Calculated properties

PdAgC4N4 in Cmcm by r2SCAN+D3(BJ) => density of states within about 0.4 eV of the Fermi energy 0.267 states/eV per atom
NiSr₂BaSi₂O₈ in No. 164 by rigid-ion Morse (force field) => average volume per atom 13 Å^3/atom
InGa4N5 in Imm2 by HSEsol => theoretical lowest direct bandgap 2.116 eV; vs measured: In0.20Ga0.80N (alloy, P63mc): band gap 2.4 eV (film, 298 K, n-type, corrected for Fermi energy using interpolated electron mass, resonant Raman scattering)
Cu2Ga2S3Te in P3m1 by HLE17 => density of states within about 0.2 eV of the Fermi energy 0.263 states/eV per atom
W₃TaN₄ in No. 35 by r²SCAN => theoretical bandgap 0.0 eV
Al₃GaInSb₅ in No. 44 by PBEsol => average volume per atom 30 Å^3/atom
Pb2CdSeSTe in Cm by PBEsol (remark: doubtful: the gap is so narrow that the bands may be inverted) => harmonic mean of the directional hole effective masses 0.387 mₑ
antifluorite dimagnesium carbide, biaxially strained by +1.5% in the (001) plane by vdW-DF-cx => E(ε) − E(0) 5.113 meV atom⁻¹, average of the two in-plane principal stresses (tension taken as positive) 3.869 GPa
PtSn₂S₃Se₃ in No. 156, external pressure of 2 GPa by BEEF-vdW => average volume per atom 23 Å^3/atom
Nb₂H in No. 21 by PET-OMAD-S (machine-learned potential) => E_f -0.2 eV per atom
Cd₂Rb₂F₄BrCl in No. 107 by PBEsol => average volume per atom 23 Å^3/atom
PdRh₂Co in No. 119 by SevenNet-l3i5 (machine-learned potential) => elastic constant C11 214.6 GPa, elastic constant C12 218.5 GPa, elastic constant C13 181.4 GPa, elastic constant C33 281.5 GPa, elastic constant C44 99.38 GPa
vacancy-ordered double perovskite RuK₂Br₆ by PBEsol => net magnetization 0.2 μB/atom
SnCdCuAgTe₄ in No. 82 by r²SCAN => mass density 5.919 g/cm³, average distance from each atom to its closest neighbor 2.663 angstrom, lattice parameter a 6.391 angstrom, c 12.54 angstrom, Cd-site bond length averaged over the 4 nearest neighbours 2.857 angstrom
Ga₂TeS in No. 186, biaxially strained by +0.8% in the (0001) plane by MACE-MPA-0+D3(BJ) (machine-learned potential) => softest optical mode frequency at q = 0 (negative if unstable) 21.78 cm-1
PdCo₄Fe in No. 156, lattice parameters set to FeCo₄Ni values by r²SCAN => density of states within about 0.2 eV of the Fermi energy 0.786 states/eV per atom, spin polarisation in the vicinity of the Fermi level -65.78 %, max. atomic spin moment ms 2.772 Bohr magnetons
B2PSb in R3m, +1% uniaxial strain along [0001] by PET-OMat-S+D3(BJ) (machine-learned potential) => average volume per atom 15 Å^3/atom
WMo₂Nb₃B₆ in No. 5 by HISS => density of states within about 0.4 eV of the Fermi energy 0.279 states/eV per atom
PtCo4Pd in P2/m, on the lattice of MnCo4Pd by N12 => density of states within about 0.2 eV of the Fermi energy 0.884 states/eV per atom, spin polarisation in the vicinity of the Fermi level -60.76 %, max. atomic spin moment ms 1.681 Bohr magnetons
Ga₂AgSbSe₂ in No. 119 by LDA => density of states within about 0.2 eV of the Fermi energy 0.062 states/eV per atom
GaCuAg₄As in No. 123 by r2SCAN+SOC => E_f 0.1 eV per atom
Sn₃PtLa in No. 107 by r²SCAN => theoretical bandgap 0.0 eV
Sc4ZrHg in P4/mmm by r²SCAN => average volume per atom 23 Å^3/atom
AgSbO3 in C2/m by PBEsol (remark: without LO-TO splitting) => ω_max(Γ) 628 cm-1